Computed values

| crystal | system | functional | remark | nearest-neighbour distance from the molecule's F to inhibitor H [angstrom] | h(Mo) of the precursor above the uppermost heavy atom of the unperturbed layer [angstrom] | adsorbate net charge from Bader analysis [e] |
|---|---|---|---|---|---|---|
| Mo (110), bare | MoF6 adsorbed on a full inhibitor layer of bis(dimethylamino)dimethylsilane (bound by SiMe2(NMe2)2 → SiC6H17N2* + ½ H2; 2.0 per nm²), surface cell area 1.54 nm² | r2SCAN+rVV10 | the adsorbed precursor is ionized, so this holds only at about one per cell | 2.13 | 0.8 | -1.09 |